{"compound": "Sc-doped wurtzite AlN with Sc on 41.7% of cation sites", "system": "(0001) film, +3% biaxial strain, one Al28Sc20N48 SQS", "method": "r2SCAN meta-GGA", "remark": "the same calculation in r2SCAN+rVV10 missed its lab check; functionals disagree widely", "kt² [%]": 47.8}
{"compound": "AlMe2Cl adsorbed on bare amorphous InGaZnO4", "system": "coverage 0.86 per nm², intact", "method": "r2SCAN+rVV10", "remark": "one small patch, and a learned potential made the glass; at best metastable, as a reacted form is lower in r2SCAN+rVV10", "adsorbate charge state from Bader charge analysis (net charge, electron gain negative) [e]": 0.15, "vacuum level shift ΔE_vac due to adsorption [eV]": -0.15}